With HSE06@PBE, we obtain for ordered Al<sub>0.25</sub>Ga<sub>0.75</sub>Te<sub>0.375</sub>Se<sub>0.375</sub>S<sub>0.25</sub> (Pm, No. 6) a calculated bandgap energy of 1.6 eV.
With PBE, we obtain for a (010) film of TaWMo (about 14 Å thick (on the ordered crystal's own axes)) an a of 3.212 Å, a cell length b of 4.588 Å, an average distance from each atom to its closest neighbor of 2.721 Å and a vertical distance between the top and bottom atoms of 11.21 Å.
Calculations on the (11-20) surface of Pb2SSe (P3m1) (5.0 Å film) with PBEsol yield an ionization energy of 4.5 eV.
With HSE06, we obtain for a neutral O vacancy (next to 1 Ti) in Pb2HfTiO6 (P4mm) (40-atom cell) a calculated largest energy gap near the Fermi level of 1.948 eV and a calculated electronic gap between occupied and empty levels of 1.128 eV.
With PBEsol, we obtain for I<sub>Se</sub> (site 1 of 3) in PbPSe<sub>3</sub> (P2<sub>1</sub>/c, No. 14) (site fraction 1/24) a ΔE<sub>sub</sub> of 0.6 eV.
Calculations on CsKSe (110) (F-43m, No. 216) (8.5 Å slab) with AM05 yield an electron affinity of 1.6 eV.
Measurements on undoped ZrO2 (tetragonal, P42/nmc) find a band gap of 5.8 eV. With HSE06@PBE, we obtain for P<sub>O</sub> in tetragonal zirconia (site fraction 1/16) a calculated largest energy gap near the Fermi level of 1.838 eV, a calculated electronic gap between occupied and empty levels of 1.262 eV, a net spin magnetisation per cell of 1 Bohr magnetons and a largest local magnetic moment (spin contribution) of 0.222 Bohr magnetons.
With PBEsol, we obtain for neutral v<sub>Ge</sub> (site 1 of 2) in 4H-germanium (P6<sub>3</sub>/mmc, No. 194) (pure-element reservoirs, 32-atom supercell) (remark: doubtful: it includes the strain energy of another functional's geometry) a formation energy of 2.4 eV.
With PBEsol, we obtain for ordered Hf<sub>0.5</sub>Ti<sub>0.5</sub>O<sub>2</sub> (P2<sub>1</sub>, No. 4) an a of 4.945 Å, a cell length b of 5.034 Å and a c lattice constant of 5.113 Å.
With PBEsol, we obtain for O substituting for N (next to 3 Al and 1 In) in In2GaAl3N6 (Cm) (1 in 18) an a of 12.08 Å, a cell length b of 3.246 Å, a c lattice constant of 7.722 Å, an average distance from the impurity site to the 4 nearest atoms of 2.040 Å and a change in average atomic volume of 0.718 %.
With rev-vdW-DF2, we obtain for neutral H<sub>i</sub> in graphite (carbon) (P6<sub>3</sub>/mmc, No. 194) (calculated in a cell of 36 atoms) a maximum displacement of a host atom from its unrelaxed position of 0.268 Å.
Calculations on neutral C<sub>i</sub> in Ti<sub>6</sub>CN<sub>5</sub> (P-1, No. 2) (calculated in a cell of 24 atoms) with PBEsol yield a DOS near E<sub>F</sub> (about ±0.4 eV) of 0.382 states/eV per atom.
Calculations on a 2D sheet of indium oxybromide (Pmmn, No. 59) (2-layer) with LDA yield an ionization energy of 7.3 eV.
Calculations on CrAlO<sub>2</sub>Cl<sub>2</sub> (Pmm2, No. 25) with r2SCAN+rVV10 (remark: doubtful: it includes the strain energy of another functional's geometry) yield an enthalpy of formation of -2.4 eV per atom.
Calculations on a 2D sheet of CuSnO<sub>2</sub> (P4mm, No. 99) (3-layer) with PBE+D3(BJ) yield a work function Φ of 5.1 eV.
With BLYP+D3(BJ), we obtain for neutral F<sub>i</sub> in silicon diselenide (Ibam, No. 72) (calculated in a cell of 36 atoms) (remark: doubtful) a net spin magnetisation per cell of 0.000 Bohr magnetons and a largest local magnetic moment (spin contribution) of 0.000 Bohr magnetons.